DFT results

formula & symmetry & case & functional & remark & result \\
\hline
diiron silicide & P3̄m1 & -0.8% uniaxial strain parallel to [0001] & DFT-LDA & - & cell volume per atom 10.1 Å3/atom \\
FeTlAl & I4mm & - & HSE & - & magnetic moment per atom 0.82 μB per atom \\
HfNi₄S₄ & I4̄2m & -0.5% (110) biaxial strain & r2SCAN+rVV10 & - & density of states N(E) averaged over approximately E_F ± 0.2 eV 0.808 states/eV per atom; E_strain 0.395 meV per atom; direction-averaged in-plane stress σ_ip (positive for tension) -0.671 GPa \\
Hf₂Zr₆ON & Fm3̄m & -1% uniaxial strain parallel to [110] & r²SCAN & - & calculated density 8.320 g/cm^3; average distance from each atom to its closest neighbor 2.441 Å; shortest N–neighbor distance in the first coordination shell 2.248 Å; longest N bond length in the first coordination shell 2.267 Å; average strain perpendicular to the loading direction 0.263 % \\
Ru2Ir4CoCu & C222 & - & GGA-PBEsol & - & ΔH_f 0.10 eV atom⁻¹ \\
C₉H₇P₃ & P1̄ & - & BEEF-vdW & doubtful: it includes the strain energy of another functional's geometry & ΔH_f 0.22 eV atom⁻¹ \\
Pb7SSe4Te2 & R-3m & +0.8% uniaxial strain along [11-20] & r²SCAN & - & lattice parameter c 75.48 Å; calculated density 7.960 g/cm^3; average distance from each atom to its closest neighbor 3.096 Å; shortest Pb–neighbor distance in the first coordination shell 3.020 Å; longest Pb bond length in the first coordination shell 3.237 Å; average strain perpendicular to the loading direction -0.252 % \\
ZrAuIn & P4̄3m & - & SCAN & - & density of states N(E) averaged over approximately E_F ± 0.4 eV 0.697 states/eV per atom \\
Ge3Si4C3 & R3m & +1.5% uniaxial strain along [11-20] & r²SCAN & - & density of states N(E) averaged over approximately E_F ± 0.2 eV 0.119 states/eV per atom; E_strain 1.546 meV per atom; applied uniaxial stress (σ > 0 for tension) 2.231 GPa \\
Pt₅Cu & P6̄2m & shear strain of +1.8% between the [0001] and [11̄00] directions & GGA-PBEsol & - & computed E_gap 0.00 eV \\
WV₄ & I4/m & (001) in-plane biaxial strain of +2%, no out-of-plane cell relaxation & r²SCAN & - & density of states N(E) averaged over approximately E_F ± 0.2 eV 1.401 states/eV per atom; E_strain 15.96 meV per atom; direction-averaged in-plane stress σ_ip (positive for tension) 8.884 GPa \\
AsOF & Cc & +1% biaxial strain in the (100) plane & PBEsol+D3 & - & hole effective mass (harmonic mean over directions) 1.649 m0 \\